DFT results

Rb5InPb8 (01-12) surface [R-3m, no. 166], top layer RbPb, then Rb, from the bulk band edges
functional: r2SCAN
ionisation energy: 2.24 eV